Simulation summary

Formula, Space group, Case, Theory, Remark, Result
hexagonal Ir3Ti4, P6_3/m, -, r²SCAN, -, E_form -0.79 eV atom⁻¹
orthorhombic ZnAg2Sc(110) surface, Cmcm, 10.2 Å thick layer, PET-OMat-S (machine-learned potential), -, E_surf 0.98 J m-2
monoclinic Hf3Si3N8, C2, "Ge(Si) (site 2 of 2), 1 out of 6", GGA-PBEsol, -, energy of substitution 1.71 eV
tetragonal K2SBr5Cl, I4mm, -, TPSS, doubtful: it includes the strain energy of another functional's geometry, K2SCl6–K2SBr6 mixing energy (Fm-3m endmembers as reference) 2.714 meV/atom